Computed values

compound	symmetry	functional	mean atomic volume [A^3/atom]
Zr₂AgIn	No. 123	r2SCAN	20.8